{"formula": "beta-niobium oxynitride", "xc": "r2SCAN+rVV10", "modulus of rigidity [GPa]": 126, "Young modulus [GPa]": 328}
{"formula": "Sr2TcO4", "sg": "I4/mmm", "xc": "r2SCAN meta-GGA", "modulus of rigidity [GPa]": 77, "Young modulus [GPa]": 196}
{"formula": "Ba4ZrO6", "sg": "I4/mmm", "xc": "r2SCAN meta-GGA", "modulus of rigidity [GPa]": 48, "Young modulus [GPa]": 123}
{"formula": "SnIrSe", "sg": "Pbca", "xc": "r2SCAN meta-GGA", "modulus of rigidity [GPa]": 83, "Young modulus [GPa]": 205}
{"formula": "SrZnO2", "sg": "P3121", "xc": "r2SCAN meta-GGA", "modulus of rigidity [GPa]": 33, "Young modulus [GPa]": 89}
{"formula": "Cs3ErTe3", "sg": "C2/m", "xc": "r2SCAN meta-GGA", "modulus of rigidity [GPa]": 4, "Young modulus [GPa]": 11}
{"formula": "K2ZnGe2O6", "sg": "C2221", "xc": "r2SCAN meta-GGA", "modulus of rigidity [GPa]": 23, "Young modulus [GPa]": 60}
{"formula": "In32BP31", "sg": "P-43m", "xc": "r2SCAN+rVV10", "modulus of rigidity [GPa]": 27, "Young modulus [GPa]": 71}
{"formula": "Sr3Pd2Sb3", "sg": "Cmcm", "xc": "r2SCAN meta-GGA", "modulus of rigidity [GPa]": 33, "Young modulus [GPa]": 84}
{"formula": "Sc2Pd2In", "sg": "P42/mnm", "xc": "r2SCAN meta-GGA", "modulus of rigidity [GPa]": 40, "Young modulus [GPa]": 107}
{"formula": "SrCa4O5", "sg": "C2/m", "xc": "r2SCAN+rVV10", "modulus of rigidity [GPa]": 77, "Young modulus [GPa]": 188}
{"formula": "Pr2GaAl2Ge", "sg": "Pmm2", "xc": "r2SCAN+rVV10", "modulus of rigidity [GPa]": 59, "Young modulus [GPa]": 141}
{"formula": "LiYGa4", "sg": "P-6m2", "xc": "r2SCAN meta-GGA", "modulus of rigidity [GPa]": 55, "Young modulus [GPa]": 130}
{"formula": "LaCoB", "sg": "P4/nmm", "xc": "r2SCAN meta-GGA", "modulus of rigidity [GPa]": 42, "Young modulus [GPa]": 104}
{"formula": "Lu2V2O7", "sg": "C2/m", "xc": "r2SCAN+rVV10", "modulus of rigidity [GPa]": 46, "Young modulus [GPa]": 124}
{"formula": "ZrNbB2", "sg": "Amm2", "xc": "r2SCAN meta-GGA", "modulus of rigidity [GPa]": 173, "Young modulus [GPa]": 410}